DFT results

| compound | space group | theory | enthalpy of formation [eV per atom] |
|---|---|---|---|
| Ti4BN2 | Cmcm | r²SCAN | -1.44 |
| Ca4TbO(BO3)3 | Cm | r²SCAN | -3.24 |
| NaInCr2O8·2H2O | C2/m | r²SCAN | -1.61 |
| Bi6MoO12 | R-3 | r²SCAN | -1.48 |